According to binary-encounter-Bethe (BEB) theory on G0W0 levels//ωB97X-D3(BJ), gaseous Mo(CO)5(N2) (name: pentacarbonyl(dinitrogen)molybdenum) (remark: not checked against measurements) has a total electron impact ionisation cross-section at 10 eV of 0.942 Å², a total electron impact ionisation cross-section at 12 eV of 1.92 Å², a total electron impact ionisation cross-section at 15 eV of 3.26 Å², a total electron impact ionisation cross-section at 20 eV of 7.39 Å², a total electron impact ionisation cross-section at 30 eV of 14.7 Å² and a total electron impact ionisation cross-section at 50 eV of 21.4 Å².